First-principles data

crystal & space group & method & result \\
\hline
monoclinic La$_2$Ni$_2$O$_5$ & C2/c & Boltzmann equation in r2SCAN+U & relative contribution of phonon coherences to the lattice thermal conductivity at 300 K (BTE, r2SCAN+U) 17.29 %; mean fractional phonon linewidth ⟨Γ/ω⟩ at T = 300 K from r²SCAN+U 3.8 % \\
orthorhombic LuTiO$_3$ & Pnma & Boltzmann equation in r2SCAN+U & relative contribution of phonon coherences to the lattice thermal conductivity at 300 K (BTE, r2SCAN+U) 11.00 %; mean relative phonon linewidth at 300 K (BTE, r2SCAN+U) 2.50 % \\
monoclinic Ca$_2$V$_3$O$_8$ & C2/m & Boltzmann equation in r2SCAN+U & relative contribution of phonon coherences to the lattice thermal conductivity at 300 K (BTE, r2SCAN+U) 10.10 %; mean relative phonon linewidth at 300 K (BTE, r2SCAN+U) 3.50 % \\
perovskite Mn$_2$FeSbO$_6$ & - & Boltzmann equation in r2SCAN+U & relative contribution of phonon coherences to the lattice thermal conductivity at 300 K (BTE, r2SCAN+U) 20.37 %; mean relative phonon linewidth at 300 K (BTE, r2SCAN+U) 3.22 % \\
ZnMoO4 & P2/c & Boltzmann equation in r2SCAN+U & relative contribution of phonon coherences to the lattice thermal conductivity at 300 K (BTE, r2SCAN+U) 11.42 %; lattice thermal conductivity anisotropy κ$_{max}$/κ$_{min}$ at 300 K (r2SCAN+U) 2.91; lattice thermal conductivity along the least conductive direction at 300 K (r2SCAN+U) 1.97 W/m·K; mean fractional phonon linewidth ⟨Γ/ω⟩ at T = 300 K from r²SCAN+U 3.0 %; average lattice thermal conductivity at 300 K from the Boltzmann transport equation with r2SCAN+U 3.80 W/m·K \\
tetragonal Cu$_4$O$_3$ & I4$_1$/amd & Boltzmann equation in r2SCAN+U & relative contribution of phonon coherences to the lattice thermal conductivity at 300 K (BTE, r2SCAN+U) 2.40 %; mean fractional phonon linewidth ⟨Γ/ω⟩ at T = 300 K from r²SCAN+U 1.0 % \\
orthorhombic CaCu$_2$O$_3$ & Cmmm & Boltzmann equation in r2SCAN+U & relative contribution of phonon coherences to the lattice thermal conductivity at 300 K (BTE, r2SCAN+U) 7.51 %; mean relative phonon linewidth at 300 K (BTE, r2SCAN+U) 4.00 % \\
monoclinic La$_5$V$_2$O$_{12}$ & C2 & Boltzmann equation in r2SCAN+U & relative contribution of phonon coherences to the lattice thermal conductivity at 300 K (BTE, r2SCAN+U) 22.00 %; mean relative phonon linewidth at 300 K (BTE, r2SCAN+U) 4.60 % \\
monoclinic Gd$_2$MoO$_6$ & - & Boltzmann equation in r2SCAN+U & relative contribution of phonon coherences to the lattice thermal conductivity at 300 K (BTE, r2SCAN+U) 20.00 %; mean relative phonon linewidth at 300 K (BTE, r2SCAN+U) 2.40 % \\
rhombohedral Al$_3$CrO$_6$ & R3 & Boltzmann equation in r2SCAN+U & relative contribution of phonon coherences to the lattice thermal conductivity at 300 K (BTE, r2SCAN+U) 1.22 %; mean relative phonon linewidth at 300 K (BTE, r2SCAN+U) 0.71 % \\
BaCu(SeO3)2 & C2/c & Boltzmann equation in r2SCAN+U & relative contribution of phonon coherences to the lattice thermal conductivity at 300 K (BTE, r2SCAN+U) 18.40 %; mean fractional phonon linewidth ⟨Γ/ω⟩ at T = 300 K from r²SCAN+U 3.7 % \\
triclinic Cr$_5$(PO$_4$)$_4$ & P-1 & Boltzmann equation in r2SCAN+U & relative contribution of phonon coherences to the lattice thermal conductivity at 300 K (BTE, r2SCAN+U) 12.42 %; mean relative phonon linewidth at 300 K (BTE, r2SCAN+U) 1.96 % \\
tetragonal BaCu$_2$O$_2$ & I4$_1$/amd & Boltzmann equation in r2SCAN+U & relative contribution of phonon coherences to the lattice thermal conductivity at 300 K (BTE, r2SCAN+U) 10.89 %; κ$_L$,max/κ$_L$,min at 300 K from the r²SCAN+U phonon BTE 1.30; κ$_{lat}$ along the lowest-conductivity axis (T = 300 K, BTE, r²SCAN+U) 2.23 W/m·K; mean relative phonon linewidth at 300 K (BTE, r2SCAN+U) 4.30 %; average lattice thermal conductivity at 300 K from the Boltzmann transport equation with r2SCAN+U 2.68 W/m·K \\
monoclinic Cu$_2$MoO$_5$ & C2/m & Boltzmann equation in r2SCAN+U & relative contribution of phonon coherences to the lattice thermal conductivity at 300 K (BTE, r2SCAN+U) 23.00 %; mean relative phonon linewidth at 300 K (BTE, r2SCAN+U) 5.10 % \\
monoclinic La$_3$CuO$_6$ & P2/m & Boltzmann equation in r2SCAN+U & relative contribution of phonon coherences to the lattice thermal conductivity at 300 K (BTE, r2SCAN+U) 5.00 %; κ$_L$,max/κ$_L$,min at 300 K from the r²SCAN+U phonon BTE 1.22; κ$_{lat}$ along the lowest-conductivity axis (T = 300 K, BTE, r²SCAN+U) 5.28 W/m·K; mean relative phonon linewidth at 300 K (BTE, r2SCAN+U) 2.20 %; average lattice thermal conductivity at 300 K from the Boltzmann transport equation with r2SCAN+U 5.99 W/m·K \\
CaCoTi(PO4)3 & R3c & Boltzmann equation in r2SCAN+U & relative contribution of phonon coherences to the lattice thermal conductivity at 300 K (BTE, r2SCAN+U) 41.06 %; mean relative phonon linewidth at 300 K (BTE, r2SCAN+U) 3.99 % \\
V2WO6 & P42/mnm & Boltzmann equation in r2SCAN+U & relative contribution of phonon coherences to the lattice thermal conductivity at 300 K (BTE, r2SCAN+U) 5.60 %; mean relative phonon linewidth at 300 K (BTE, r2SCAN+U) 1.88 % \\
wolframite-type manganese(II) molybdate & - & Boltzmann equation in r2SCAN+U & relative contribution of phonon coherences to the lattice thermal conductivity at 300 K (BTE, r2SCAN+U) 7.67 %; mean relative phonon linewidth at 300 K (BTE, r2SCAN+U) 2.36 % \\
monoclinic Cu$_2$NiSiO$_5$ & C2/m & Boltzmann equation in r2SCAN+U & relative contribution of phonon coherences to the lattice thermal conductivity at 300 K (BTE, r2SCAN+U) 5.00 %; mean relative phonon linewidth at 300 K (BTE, r2SCAN+U) 2.30 % \\
NiTeO3 & Pnma & Boltzmann equation in r2SCAN+U & relative contribution of phonon coherences to the lattice thermal conductivity at 300 K (BTE, r2SCAN+U) 8.16 %; mean relative phonon linewidth at 300 K (BTE, r2SCAN+U) 2.51 % \\
tetragonal Ba$_2$GdCu$_3$O$_6$ & P4/mmm & Boltzmann equation in r2SCAN+U & relative contribution of phonon coherences to the lattice thermal conductivity at 300 K (BTE, r2SCAN+U) 7.32 %; mean relative phonon linewidth at 300 K (BTE, r2SCAN+U) 3.16 % \\
monoclinic MgFeGe$_2$O$_6$ & C2/c & Boltzmann equation in r2SCAN+U & relative contribution of phonon coherences to the lattice thermal conductivity at 300 K (BTE, r2SCAN+U) 4.32 %; mean relative phonon linewidth at 300 K (BTE, r2SCAN+U) 1.36 % \\
monoclinic La$_2$MnZrO$_6$ & P2$_1$/c & Boltzmann equation in r2SCAN+U & relative contribution of phonon coherences to the lattice thermal conductivity at 300 K (BTE, r2SCAN+U) 17.00 %; mean fractional phonon linewidth ⟨Γ/ω⟩ at T = 300 K from r²SCAN+U 3.7 % \\
triclinic BiMnVO$_5$ & P-1 & Boltzmann equation in r2SCAN+U & relative contribution of phonon coherences to the lattice thermal conductivity at 300 K (BTE, r2SCAN+U) 9.77 %; mean relative phonon linewidth at 300 K (BTE, r2SCAN+U) 2.99 % \\
monoclinic CuTi$_2$O$_2$(PO$_4$)$_2$ & P2$_1$/c & Boltzmann equation in r2SCAN+U & relative contribution of phonon coherences to the lattice thermal conductivity at 300 K (BTE, r2SCAN+U) 19.26 %; mean relative phonon linewidth at 300 K (BTE, r2SCAN+U) 2.35 % \\
ilmenite-type MgMnO$_3$ & - & Boltzmann equation in r2SCAN+U & relative contribution of phonon coherences to the lattice thermal conductivity at 300 K (BTE, r2SCAN+U) 1.37 %; mean fractional phonon linewidth ⟨Γ/ω⟩ at T = 300 K from r²SCAN+U 0.8 % \\
monoclinic wolframite-type CuWO4 & P2/c & Boltzmann equation in r2SCAN+U & relative contribution of phonon coherences to the lattice thermal conductivity at 300 K (BTE, r2SCAN+U) 4.85 %; mean fractional phonon linewidth ⟨Γ/ω⟩ at T = 300 K from r²SCAN+U 1.8 % \\
rock-salt manganous oxide & - & Boltzmann equation in r2SCAN+U & relative contribution of phonon coherences to the lattice thermal conductivity at 300 K (BTE, r2SCAN+U) 2.17 %; mean relative phonon linewidth at 300 K (BTE, r2SCAN+U) 4.23 % \\
tetragonal CaCu$_2$O$_4$ & I4$_1$/a & Boltzmann equation in r2SCAN+U+rVV10 & relative contribution of phonon coherences to the lattice thermal conductivity at 300 K (BTE, r2SCAN+U) 1.66 %; κ$_{lat}$ along the lowest-conductivity axis (T = 300 K, BTE, r²SCAN+U) 17.09 W/m·K; κ$_L$,max/κ$_L$,min at 300 K from the r²SCAN+U phonon BTE 1.30; mean relative phonon linewidth at 300 K (BTE, r2SCAN+U) 0.90 %; average lattice thermal conductivity at 300 K from the Boltzmann transport equation with r2SCAN+U 18.82 W/m·K \\
trigonal HfVCl$_6$ & P-31c & Boltzmann equation in r2SCAN+U+rVV10 & relative contribution of phonon coherences to the lattice thermal conductivity at 300 K (BTE, r2SCAN+U) 4.89 %; mean relative phonon linewidth at 300 K (dispersion-corrected r2SCAN+U) 1.6 % \\
monoclinic BaMn$_2$O(AsO$_4$)$_2$ & C2 & Boltzmann equation in r2SCAN+U & relative contribution of phonon coherences to the lattice thermal conductivity at 300 K (BTE, r2SCAN+U) 7.19 %; mean relative phonon linewidth at 300 K (BTE, r2SCAN+U) 1.95 % \\
orthorhombic LiFeF$_3$ & Cmc2$_1$ & Boltzmann equation in r2SCAN+U & relative contribution of phonon coherences to the lattice thermal conductivity at 300 K (BTE, r2SCAN+U) 9.15 %; mean fractional phonon linewidth ⟨Γ/ω⟩ at T = 300 K from r²SCAN+U 3.0 % \\